Simulation summary

Within r2SCAN, rhombohedral La₄Te₃ (lanthanum telluride) (R-3m) is found to have a ρ of 6.104 g/cm3, an average distance from each atom to its closest neighbor of 3.223 Å, a lattice parameter along the a axis of 4.454 Å, a c-axis lattice parameter of 44.58 Å and a mean first-shell distance at the La site of 3.231 Å. Within PET-OMAD-S (machine-learned potential), monoclinic SnGePb₄ (Cm) is found to have a GH of 11.85 GPa, a VRH-averaged elastic modulus E of 31.81 GPa, a Poisson's ratio (Voigt–Reuss–Hill average) of 0.343, a longitudinal sound velocity vl (polycrystalline) of 2.542 km/s, an aggregate shear-wave velocity VS of 1.244 km/s and a θD from elastic constants of 125.0 K. tetragonal TaWNb₂Si₄Sb₄ (I4mm) was studied in r2SCAN, where its second-order elastic constant C33 equals 272.8 GPa, its second-order elastic constant C44 equals 107.0 GPa, its Poisson's ratio (Voigt–Reuss–Hill average) equals 0.218, its longitudinal sound velocity vl (polycrystalline) equals 5.662 km/s, its aggregate shear-wave velocity VS equals 3.398 km/s and its θD from elastic constants equals 426.9 K. Within SevenNet-0 (machine-learned potential), tetragonal Ti-Nb-Co compound Ti₄NbCo₅ (P4/mmm) (-2.4% equibiaxial strain in (100)) is found to have an E(ε) − E(0) of 2.175 meV per atom and a mean in-plane stress σ∥ (positive = tensile) of -1.209 GPa. Pt4SiGe3 (Pmm2) was studied in r2SCAN, where its E_form equals 0.3 eV per atom. cubic Cs₂NaYbI₆ (cesium sodium ytterbium iodide) (Fm-3m) was studied in DSH (remark: 4f levels left out), where its computed Eg^dir equals 5.614 eV. hexagonal InPO₄ (P6₂22) was studied in MACE-MPA-0 (machine-learned potential) (remark: without LO-TO splitting), where its ω_max(Γ) equals 1125 cm^-1. Within r2SCAN, rhombohedral In₅N₂PAs₂ (R3m) is found to have an E_form of -0.1 eV per atom. Heusler Ni₂FeAl was studied in WC, where its net spin moment equals 0.8 μB/atom. Within r2SCAN+rVV10, trigonal AgNiRhCl₆ (silver nickel rhodium chloride) (P-31m) (keeping the KNiRhCl₆ lattice) is found to have an average distance from each atom to its closest neighbor of 2.384 Å and an average nearest-neighbor distance at the 3-coordinate Ag site of 2.430 Å. rhombohedral Ti₆CSb (R-3) was studied in MACE-MPA-0 (machine-learned potential), where its GH equals 57.77 GPa, its VRH-averaged elastic modulus E equals 150.5 GPa, its second-order elastic constant C11 equals 215.1 GPa, its second-order elastic constant C12 equals 88.24 GPa, its second-order elastic constant C13 equals 79.31 GPa and its second-order elastic constant C33 equals 222.0 GPa. Within MS1, tetragonal V-Pd-Li compound V₂PdLi (P4/mmm) is found to have a volume per atom of 13 A^3/atom. Within r2SCAN, tetragonal Pt-Cu compound PtCu₅ (P4/mmm) is found to have a N(E) within ~0.2 eV of EF of 0.320 states/eV per atom. Within LDA, β-GaSe (+1% [0001] uniaxial strain) is found to have an onset energy of strong light absorption (abs. coeff. 10/μm) of 2.662 eV, a power reflection coefficient at 589 nm of 28.95 %, a real part of the complex refractive index at 589 nm of 3.324, a k at 589 nm of 0.127, a real part of the complex refractive index at 193 nm of 2.133 and a k at 193 nm of 2.302. Experimentally, unstrained GaSe (phase not stated) has a refractive index of 2.6 (mid-infrared). cubic Ti₆Ga₂Se (titanium gallium selenide) (Fm-3m) was studied in HSE06, where its volume per atom equals 18 A^3/atom. elpasolite Cs₂NaTbCl₆ was studied in PBEsol, where its K0 equals 21 GPa. Within EV93, tetragonal Mg-Lu-Al compound Mg₃Lu₄Al (P4/mmm) (+2.4% equibiaxial strain in (001)) is found to have a N(E) within ~0.2 eV of EF of 0.777 states/eV per atom. Sr6CTeCl6 (P4/mmm) was studied in r2SCAN, where its volume per atom equals 32 A^3/atom. Within PBEsol, tetragonal Ba₂CdN₂ (barium cadmium nitride) (I4/mmm) (+0.5% [110] uniaxial strain) is found to have an E(ε) − E(0) of 0.113 meV per atom and a uniaxial tensile stress (negative in compression) of 0.393 GPa. tetragonal CS₂ (P4₂/mnm) was studied in r2SCAN+D3(BJ), where its ρ equals 1.565 g/cm3, its average distance from each atom to its closest neighbor equals 1.551 Å, its lattice parameter along the a axis equals 5.274 Å, its c-axis lattice parameter equals 5.809 Å and its mean first-shell distance at the S site equals 1.551 Å. In the lab, CS2 (Cmce) shows a density of 1.554 g/cm³. Within r2SCAN, 33R-SiC (under 12 GPa pressure) is found to have an electron effective mass m* of 0.45 m_0. When SiC (α, wurtzite, P63mc) at ambient pressure is measured, the electron mass is 0.6 m_e. LaPt4In (Cmmm) was studied in r2SCAN+rVV10, where its power reflection coefficient at 589 nm equals 60.15 %, its real part of the complex refractive index at 589 nm equals 2.811, its k at 589 nm equals 3.700, its real part of the complex refractive index at 193 nm equals 1.491 and its k at 193 nm equals 1.532. rhombohedral SnAsS₃ (R-3) (keeping the SnPS₃ lattice) was studied in rev-vdW-DF2, where its mh* (harmonic average over directions) equals 0.726 m_0. cubic Co-In compound Co₇In (Fm-3m) (under 2.5 GPa pressure) was studied in MACE-MPA-0 (machine-learned potential), where its volume per atom equals 12 A^3/atom. Within HSE06, monoclinic Y₄Pb₃Si₅ (yttrium lead silicide) (C2) is found to have a N(E) within ~0.4 eV of EF of 0.362 states/eV per atom. Within PET-OMAD-S (machine-learned potential), orthorhombic Ga₄AlAs₂Sb₃ (Imm2) (+1% equibiaxial strain in (100)) is found to have an E(ε) − E(0) of 1.741 meV per atom and a mean in-plane stress σ∥ (positive = tensile) of 1.081 GPa. rhombohedral RbYBiH (rubidium yttrium bismuth hydride) (R3m) was studied in HSE06 (remark: doubtful), where its electron effective mass m* equals 1.48 m_0. monoclinic Ca₂Nb₂O₇ was studied in r2SCAN+D3(BJ)-ATM, where its εs equals 34. In the lab, it shows a static permittivity of 45 (monoclinic, constant strain, 11 component). cubic HfFe₂Ge (hafnium iron germanide) (Fm-3m) was studied in M06-SX, where its computed band gap Eg equals 2.3 eV. BeHg3S4 (P-43m) (-1.2% biaxial strain in the (001) plane) was studied in r2SCAN, where its volume per atom equals 22 A^3/atom. monoclinic Sr₂HfSe₄ (strontium hafnium selenide) (P2₁/m) was studied in r2SCANh, where its computed Eg^dir equals 3.089 eV. tetragonal Mn-Co-Ni compound MnCo₄Ni₄ (I4/mmm) was studied in MEAM (force field) (remark: without LO-TO splitting), where its ω_max(Γ) equals 284 cm^-1.